Computed values

adsorbed AsH3 on Si(111):Cl with every surface Si site bearing one Cl, coverage 0.87 per nm², intact by rev-vdW-DF2//r2SCAN+rVV10 (remark: not checked against measurements) → binding energy to the surface (negative if bound) -0.14 eV
diffusion of Pt within the plane of the Σ3 (111)/[1-10] symmetric tilt GB of FCC Cu by r2SCAN (remark: this method missed its lab check) → segregation energy from the energetically most favorable site in bulk copper (negative if exothermic) 0.01 eV
alpha-Al2O3, Ta_Al defect, charge 0, spin 1, about C3 symmetry, nucleus: O with 3 Al at 1.84 to 2.01 Å and 1 Ta at 2.11 Å, 2.11 Å from the atom with the most spin, mean of 3 alike by r2SCAN on HSE06 geometries (remark: in a test radical the isotropic part was over 25% off the all-electron value) → ¹⁷O A_iso -3.94 MHz, electron–nuclear dipolar coupling constant T for ¹⁷O (A∥ = A_iso + 2T) -1.39 MHz
amorphous HfO2 with 6.7 OH per nm², surface O atom (bonded to Hf, and to C of the adsorbate; accepting an H bond from O; 1.4 Å below the adsorbate-free surface's top heavy atom) beside reacted CF2 (turned into CHF2 (with H from the slab, on Hf and O)), coverage 0.84 per nm² by r2SCAN on r2SCAN+rVV10 geometries (remark: one small patch, and a learned potential made the glass; other products may be lower) → Bader effective charge of oxygen in the ground state -1.28 e, Bader atomic charge q(O) in the core-hole final state, hole charge counted -0.72 e
BN (space group F-43m), Ni on B's site, charge 0, spin 3/2, about Td symmetry, nucleus: B with 4 N at 1.56 Å, 3.61 Å from the atom with the most spin, mean of 6 alike by HSE06 → ¹¹B nuclear quadrupole coupling eQV_zz/h -0.04 MHz, spin density integrated over the atom's Voronoi cell 0.000 electrons
an extra Au atom in amorphous Ru80P20, relaxed from the largest voids, mean over sites by RPBE on r2SCAN geometries (remark: the same calculation in r2SCAN missed its lab check; a learned potential made the glass; other atoms move most in some hops; single hops understate the barrier to diffusion) → minimum single-hop barrier 1.50 eV
the reaction SiH3CH3* → CH3* + SiH3* on Si-terminated C54-TiSi2(111) precovered with 10.3 Cl per nm², 1.36 nm² cell by harmonic transition-state theory on rev-vdW-DF2 (remark: this method missed its lab check on clean surfaces' barriers; the layer has a lower arrangement that the search missed; the barrier may be too high, as the path starts above the reactants' lowest state; the surface itself rearranges; counts from the reactant's rearranged layer; the top may be too high, as its layer is in a higher form than the reactant's; may include a further rebuilding of the surface) → log10(reaction probability per collision from the gas) at 300 °C, site blocking by the layer ignored -26.2
reaction H2* → 2 H* on Al/Sc-terminated Al3Sc(111) precovered with 6.0 I per nm², 1.16 nm² cell by RPBE//rev-vdW-DF2 (remark: it binds differently on the clean surface) → ΔEa,app (covered − clean), with gas-phase reference states 0.27 eV
β-Si3N4(0001) covered with NH2 (6.0 nm⁻²) and NH (6.0 nm⁻²), band of the antisymmetric N-H stretch of NH2 bonded to Si (one mode per cell) at the reacting site after the step N-H* + HfBr4 → N-HfBr3* + HBr, 1.5 nm² cell by rev-vdW-DF2 (remark: not checked against measurements; the product may have lower forms) → out-of-plane IR intensity per cell 1.4 km/mol
C-type Y2O3, N_O–V_O pair, charge 0, spin 1/2, about C1 symmetry, nucleus: N with 4 Y at 2.20 to 2.28 Å, part of the defect, 4.51 Å from the atom with the most spin by r2SCAN on HSE06 geometries (remark: in a test radical the isotropic part was over 25% off the all-electron value) → isotropic ¹⁴N hfcc 4.42 MHz, axial part b of the ¹⁴N hyperfine interaction (A∥ = a_iso + 2b) 1.35 MHz
In2O3(111) (bixbyite, Ia-3, fluorinated surface, 3.4 F/nm²), ligand transfer F* + Zn(CH3)2 → CH3* + ZnF(CH3), which hands CH3 to a top In atom (originally bonded to 3 O and 3 F), 1.78 nm² cell by transition-state theory on r2SCAN+rVV10 (remark: this method missed its lab check on barriers; a higher saddle may lie on the way; the barrier may be largely the molecule's release from another site; the products lie above the transition state) → log10 of the reaction rate per free site (s⁻¹) from the gas at 1 Torr and 150 °C -2.0, log10 of the reaction rate per free site (s⁻¹) from the gas at 1 Torr and 250 °C -1.4, log10 of the reaction rate per free site (s⁻¹) from the gas at 1 Torr and 350 °C -1.0
N dangling bond (backed by two Si) near the interface of Si3N4 on GaN(1-100), 3.4 Å into the amorphous Si3N4 from interface 2, total charge 0, reaction: N• + H2 → N-H + H by HSE06 (remark: one path at one site in one model; the released atom ends up bonded, not free; more than one step, with one saddle converged; not checked against measurements) → Ea (forward) 0.13 eV
reaction TaH(NH2)Cp2* → TaHCp2(NH)* + H* on N-terminated ε-TaN(10-11) by optB88-vdW//rev-vdW-DF2 (remark: this method puts whole depositions too far uphill; an adsorbate's ring lies on the surface, and has nearly left its metal) → reaction energy E_rxn, non-interacting separate adsorbates -1.49 eV
elementary step CHCHCCHCH* + O* → CHCHCCHC* + OH* on Rh(100) by rev-vdW-DF2 → C-H separation at the saddle point for the dissociating bond 1.38 Å, d(H–O) at the transition state for the incipient bond 1.25 Å, rigid-slab imaginary frequency at the first-order saddle point, given as a positive number 1474 cm^-1, q_ads(TS), net Bader charge -1.15 e, zero-point energy correction to the forward activation energy -0.12 eV
Ge(100)-(2×1), with one H on each dimer atom, etch step (*Ge)2GeI2 → the surface without it + GeI2(g) (GeI2 leaving; once the site has reacted with 1 HI), 1.28 nm² cell by r2SCAN+rVV10 (remark: this method missed its lab check on barriers; the saddle may be that of another motion) → activation energy Ea 1.74 eV, backward activation energy Ea,b (adsorbed products as reference) 0.14 eV, overall activation barrier including desorption (largest uphill energy difference from any state to a later one) 2.38 eV
N diffusion in bulk fcc Au by RPBE (remark: the same calculation in r2SCAN missed its lab check) → activation energy for diffusion (including any defect formation energy) 0.66 eV
single Pt adatom on monolayer MoS2 under 1.5% of biaxial tension by r2SCAN+rVV10 (remark: this method missed its lab check on metal adatoms) → energy of adsorption from the free atom (negative for stable adsorption) -3.218 eV
the gas-phase dissociation Nb(CF3)Cl4⁻ → NbCl4⁻ + CF3 by ωB97M-V//ωB97X-D3(BJ) (remark: not checked against measurements) → ΔE_diss(0 K) 2.19 eV
the reaction Co(tmeda)Cl2* → Co(CH3N(CH2)CH2CH2N(CH3)CH3)Cl2* + H* on Co/Si-terminated CoSi2(110), tmeda: tetramethylethylenediamine by harmonic transition-state theory on RPBE//rev-vdW-DF2 → log10 of the rate constant of the forward reaction in s⁻¹ at 200 °C -1.0, log10 of the rate constant of the forward reaction in s⁻¹ at 300 °C 1.4, log10 of the rate constant of the forward reaction in s⁻¹ at 400 °C 3.1, log10 of the site-normalized backward rate constant in s⁻¹ at unit coverages, 300 °C -0.6, base-10 logarithm of the reactive sticking coefficient at 300 °C -18.8
reaction Mo(N(CH3)2)4* → Mo(N(CH3)2)3* + N(CH3)2* on Si-terminated tetragonal MoSi2(112) precovered with 4.8 H per nm², 1.65 nm² cell by rev-vdW-DF2 (remark: this method missed its lab check on clean surfaces' barriers; the saddle has no imaginary mode on a rigid slab; the surface itself rearranges; any barrier to entering the layer is left out) → transition-state energy referenced to the vapour-phase reactant -2.76 eV
the reactant complex of the gas-phase protolysis NiCl2 + H2O2 → Ni(OOH)Cl + HCl, triplet by ωB97M-V//ωB97X-D3(BJ) (remark: not checked against measurements) → H_rel (298 K, separated reactants as zero) -79.9 kJ mol⁻¹
a single In adatom at an A step (with a square microfacet) of Hf(0001) by transition-state theory on RPBE with PBEsol's prefactor (remark: the same calculation in r2SCAN+rVV10 missed its lab check on barriers; the slab's magnetism may be an artefact) → intralayer hop rate per path on the terrace, 25 °C 2.1e+10 s⁻¹, intralayer hop rate per path on the terrace, 100 °C 5.4e+10 s⁻¹
reactant complex of the gas-phase oxidative addition Cu(acac) + N2H4 → Cu(acac)(NH2)2, singlet; acac: acetylacetonate by PBE0-D3(BJ)//ωB97X-D3(BJ) (remark: not checked against measurements) → H_rel (298 K, separated reactants as zero) -121.3 kJ mol⁻¹
SiC (space group F-43m), oxygen interstitial at the C-core 90-degree Shockley partial, Burgers vector 1/6⟨112⟩, line along ⟨110⟩, glide plane (111), core structure: glide set, with the double-period reconstruction, one defect per 12.3 Å of line by r2SCAN → nearest-neighbor distance of O in bulk, q = 0 1.40 Å, Löwdin charge of O in the bulk, charge state 0 -0.58 e, relaxation volume in the bulk, charge state 0 10.3 Å^3
gallium on the hafnium site near the interface of a-HfO2 on a-InGaZn4O7, 1.2 Å into the amorphous HfO2 from interface 2, at a site bonded to 6 O by HSE06 (remark: one site in one model; involves a charge at which the stack's own anions bond to each other; not converged with the cell's size; this method missed its lab check) → effective U for charge state 0 -0.53 eV
Mo (space group Im-3m), Mn_Mo + O_i defect complex, 108-site supercell, 3.24 Å apart, sharing 2 host neighbours, O beside 4 Mo by PBEsol on rescaled r2SCAN geometries (remark: not checked against measurements; the functionals find different magnetic states) → Eb (positive if bound) 0.137 eV
amorphous In-Ga-Zn oxide (In:Ga:Zn = 1:3:6), Ga atom (bonded to 4 O; 2.63 Å from the defect) at interstitial H (charge -1; as a hydroxyl; nearest metals Zn at 2.4 Å, Zn at 2.4 Å, Ga at 2.6 Å, In at 2.7 Å and Ga at 3.0 Å) by r2SCAN (remark: such values missed their lab check; a learned potential made the glass; metals trap two of the electrons, and in HSE06 such forms are almost never as stable as charge +1; includes a lasting rearrangement of the glass) → ⁷¹Ga quadrupole coupling constant (C_Q) -6.3 MHz, EFG asymmetry parameter η 0.57
V impurity at the Σ7 (21-30)[0001] symmetric tilt grain boundary in hexagonal close-packed Ru, one solute atom per 0.61 nm² by r2SCAN (remark: not checked against measurements; the host has moments that may be an artifact) → segregation energy to the free surface, referenced to a substitutional solute in bulk Ru, most favourable site on either fracture surface (negative favours segregation) -0.42 eV
W (space group Pm-3n), vacancy-mediated Pt diffusion, on W's site, paired with a vacancy of W by RPBE on r2SCAN geometries (remark: not checked against measurements) → Em (3D) 3.39 eV, E_saddle,max (solute hops) − E_min (solute–vacancy pair) 2.77 eV, vacancy–solute binding energy, positive for attraction 0.41 eV
aqueous cleavage of the Si-N bond of SiCl(OH)2-NHSiH3 (a cluster model of nitride with leftover Cl) by H2F3⁻, 3 further explicit waters, etchant at 1 mol/L, associative path by ωB97M-V/SMD//B3LYP-D4 (remark: this method missed its lab check) → relative free energy of the product complex (PC) at 25 °C, with the sum of the isolated reactants set to zero -36.4 kJ mol⁻¹
an S vacancy with added F near the interface of amorphous HfO2 on monolayer MoS2, 1.5 Å into the monolayer MoS2 from interface 1 by HSE06+D3(BJ) (remark: one site in one model; not checked against measurements) → passivation reaction energy (negative = exothermic) with F2 molecules as the reservoir, EF at mid-gap of monolayer MoS2 -3.77 eV, passivation reaction energy (negative if exothermic) from HF, releasing 1/2 H2 (Fermi level at mid-gap of monolayer MoS2) -0.87 eV
amorphous In-Ga-Zn oxide (In:Ga:Zn = 2:1:3), O atom (neighbours Ga at 1.99 Å (which has 5 O), Zn at 2.03 Å (4 O), Zn at 2.03 Å (4 O), In at 2.22 Å (5 O); 2.44 Å from the defect) at an O vacancy holding one H (charge +1; as H on metal; the missing O was bonded to 3 In and 1 Zn; nearest metals In at 2.0 Å, In at 2.1 Å, Zn at 2.5 Å, In at 2.6 Å and Zn at 3.2 Å) by r2SCAN (remark: not checked against measurements; a learned potential made the glass; without the cell's charged background, about 0.2 eV higher per unit of positive charge; with the core hole its sign may differ) → O 1s BE shift (initial state only) vs. mean O BE of the defect-free film 0.25 eV, initial-state O 1s core-level binding energy shift relative to the same atom in the defect-free structure 0.44 eV